Formula & Space group & Theory & Remark & Energy of mixing from Si and Ge in the Fd-3m structure [meV/atom] \\
\hline
cubic ordered Si0.625Ge0.375 & P-43m & PET-MAD-S 1.6 (machine-learned potential) & - & 4.960 \\
zinc-blende SiGe & F-43m & GFN1-xTB (tight binding) & - & -50.91 \\
cubic ordered Si0.125Ge0.875 & P-43m & PET-MAD-S 1.6 (machine-learned potential) & - & 1.223 \\
cubic ordered Si0.375Ge0.625 & P-43m & r2SCAN & doubtful & 13.61 \\